Calculated properties

Within PBE, RbCdGeAs2 (P-1, triclinic) (-1.2% uniaxial strain along [100]) (remark: doubtful) is found to have a hole mass (harmonic mean over directions) of 0.812 m_e.